Simulation summary

Within optB88-vdW, As1 Ga1 In1 Sb1 in R3m (under biaxial strain of +3% in the (10-10) plane) is found to have a D(EF) of 0.126 states/eV per atom, an energy relative to the unstrained structure of 12.86 meV per atom and an average of the two in-plane principal stresses (tension taken as positive) of 2.175 GPa.
Within DFT-PBEsol, C2 Si1 W1 in P3m1 (under biaxial strain of -3.6% in the (0001) plane) is found to have a D(EF) of 0.325 states/eV per atom, an avg. Fermi velocity vF of 4.252 10⁵ m/s, an energy relative to the unstrained structure of 48.05 meV per atom and an average of the two in-plane principal stresses (tension taken as positive) of -19.26 GPa.